Computed values

At the PBEsol+DMFT level, PtPd₂Al (P4/mmm, No. 123) (at the lattice parameters of PtPd₂In) shows a computed band-gap energy of 0.00 eV.

At the PBEsol level, SrCaZnN₂ (I4mm, No. 107) shows a computed band-gap energy of 0.81 eV.

According to LAK, V₃S₄Se₂ (P3m1, No. 156) (at the lattice parameters of Sn₃S₄Se₂) has a computed band-gap energy of 0.00 eV.

According to HSE06, CoNiGeSi (Pmn21) (on the lattice of IrNiGeSi) has a computed band-gap energy of 0.00 eV.

According to HSE06, Mn₂InSn (P4/mmm, No. 123) (remark: not the ground state) has a computed band-gap energy of 0.00 eV.

At the HSE06 level, CaFe₂Si₂ (I4/mmm, No. 139) (uniaxial strain ε = +1% along [100]) shows a computed band-gap energy of 0.00 eV.

At the AM05 level, TiNbRu₂ (P4/mmm, No. 123) (shear strain of +1.2% between the [100] and [001] directions) shows a computed band-gap energy of 0.00 eV.

According to evGW0@r2SCAN, K4Pd2S5O (Cm) has a computed band-gap energy of 1.58 eV.

According to LDA, K₃GeSe₃ (C2/m, No. 12) (-3.6% (010) biaxial strain, out-of-plane dimension fixed) has a computed band-gap energy of 1.99 eV.

At the r2SCAN+rVV10 level, Hf₂ZnIn (P4/mmm, No. 123) shows a computed band-gap energy of 0.00 eV.

According to r2SCAN, MgVCl₆ (R3̄, No. 148) (remark: doubtful: the run may have ended in a false, metastable or unconverged electronic or spin state) has a computed band-gap energy of 0.00 eV.

At the HSE06 level, Ba3LaO4 (C2/m) (-4.5% biaxial strain in the (001) plane) shows a computed band-gap energy of 0.00 eV.

According to HSE06, LaZn₂P₂ (I4/mmm, No. 139) (at the lattice parameters of LaCu₂P₂) has a computed band-gap energy of 0.00 eV.

According to DD-PBE0, Li₂AlGaI₈ (C2, No. 5) (uniaxial ε_[001] = +1.5%, ε_⊥ = 0) has a computed band-gap energy of 4.93 eV.

At the DD-RSH-CAM+SOC level, ZrTiSi₂O₈ (Immm, No. 71) (at the lattice parameters of ZrTiGe₂O₈) shows a computed band-gap energy of 4.03 eV.

At the DD-RSH-CAM level, SrGeP2O8 (C2/m) shows a computed band-gap energy of 9.15 eV.

According to r2SCAN, MgCd₅Te₆ (C222, No. 21) (shear strain of +3% between the [010] and [001] directions) has a computed band-gap energy of 1.37 eV.

According to LDA (VWN), TiV₂CN₂ (I4mm, No. 107) has a computed band-gap energy of 0.00 eV.

At the r2SCAN+D3(BJ)+SOC level, Ti₃TaC (Pm3̄m, No. 221) shows a computed band-gap energy of 0.00 eV.

At the HSE06+D3 level, selenium oxydifluoride (P2₁/m, No. 11) (under an applied pressure of 1 GPa) shows a computed band-gap energy of 5.63 eV.

According to PBEsol, Ti₃Mn₂Pd (P4/mmm, No. 123) has a computed band-gap energy of 0.00 eV.

According to r2SCAN, Cu₃Te₂ (P4mm, No. 99) (at the lattice parameters of Ag₃Te₂) has a computed band-gap energy of 0.00 eV.

According to SG4, NbPt (Pmma, No. 51) (uniaxial strain ε = +1.6% along [001]) has a computed band-gap energy of 0.00 eV. When unstrained NbPt (phase not stated) is measured, the band gap is 0 eV (a metal, no gap).

At the B1WC level, silicon dioxide (P6₃22, No. 182) (uniaxial strain ε = +2.4% along [0001]) shows a computed band-gap energy of 7.24 eV. Experimentally, unstrained SiO2 (phase not stated) has a band gap of 9.0 eV (300 K).